Simulation summary

## am-SiO2 with a surface concentration of 4.1 Si-CH3 moieties per nm², surface C atom (bonded to 3 H, and to C of the adsorbate; 0.7 Å above the adsorbate-free surface's top heavy atom) beside reacted acetylacetone (enol) (turned into C6H11O2 (with CH3 from the slab, on Si)), areal coverage of 0.69 per square nanometer
r2SCAN ΔSCF on r2SCAN+rVV10 geometries results
remark: its lab check passed, but had no case like this; one small patch, and a learned potential made the glass; other products may be lower
core-level C 1s binding energy (from the vacuum level of the adsorbate-free surface, calibrated to one measured line): 289.65 eV

## clean Mo(110), C atom (bonded to 3 H and N; one of 4 alike) of intact adsorbed SiMe2(NMe2)2, areal coverage of 0.89 per square nanometer
RPBE ΔSCF on r2SCAN+rVV10 geometries results
remark: its lab check passed, but had no case like this; at best metastable, as a reacted form is lower
core-level C 1s binding energy (from the Fermi level, calibrated to one measured line): 285.99 eV

## clean Ru(0001), C atom (bonded to H, O and C, and to Ru of the surface) of intact adsorbed benzaldehyde, areal coverage of 0.99 per square nanometer
RPBE ΔSCF on r2SCAN+rVV10 geometries results
remark: its lab check passed, but had no case like this
core-level C 1s binding energy (from the Fermi level, calibrated to one measured line): 285.05 eV

## hydroxylated monoclinic HfO2(-111), with 2.3 terminal OH and 2.3 bridging OH per nm², C atom (bonded to H, O and 2 C) of intact adsorbed AlMe2(OiPr), coverage 0.76 per nm²
HSE06 ΔSCF on r2SCAN+rVV10 geometries results
remark: its lab check passed, but had no case like this
core-level C 1s binding energy (from the vacuum level of the adsorbate-free surface, calibrated to one measured line): 291.11 eV

## clean α-Al2O3(0001) surface, C atom (bonded to 3 F and C; one of 2 alike) of intact adsorbed hexafluoroacetylacetone (enol), areal coverage of 0.73 per square nanometer
PBEsol ΔSCF on r2SCAN+rVV10 geometries results
remark: its lab check passed, but had no case like this; at best metastable, as a reacted form is lower; a bond of the surface opens; less sure, as electrons probably drifted into a level that the hole pulls down
core-level C 1s binding energy (from the vacuum level of the adsorbate-free surface, calibrated to one measured line): 297.73 eV

## adsorbate-free Si(100) with buckled Si-Si dimers in a p(2×2) arrangement, C atom (in CH3Zn; bonded to 3 H and Zn) of reacted ZnMe2 (split into CH3Zn (on Si) and CH3 (on Si)), areal coverage of 0.85 per square nanometer
PBEsol ΔSCF on r2SCAN+rVV10 geometries results
remark: its lab check passed, but had no case like this; other products may be lower
core-level C 1s binding energy (from the vacuum level of the adsorbate-free surface, calibrated to one measured line): 288.63 eV